Calculated properties

- L12 Au3Pt: BEEF-vdW volume per atom 17.9 Å3/atom
- AlB2N3 [P6_3mc, No. 186], -0.5% biaxial strain in the (0001) plane: r2SCAN meta-GGA volume per atom 7.3 Å3/atom